First-principles data

r2SCAN+rVV10 predicts that orthorhombic ordered LiI0.25Br0.5Cl0.25 (Pmn21, no. 31) has an electron mass (along c) of 0.41 m_e, an electron mass (along a) of 0.42 m_e and an electron mass (along b) of 0.43 m_e.
r2SCAN+rVV10 gives triclinic C18H20CuN6O8 (P-1, no. 2) an electron mass (along [1−10]) of 6.2 m_e.